With r2SCAN, we obtain for ScAuGe in P-6m2 a shortest Au–Ge distance of 2.56 angstrom, a shortest Sc–Ge distance of 2.85 angstrom and a shortest Sc–Au distance of 2.87 angstrom.

With r2SCAN, we obtain for AgGaSn in Imm2 an absorptive part of the interband relative permittivity at 3 eV of 15 and an absorptive part of the interband relative permittivity at 5 eV of 3.9.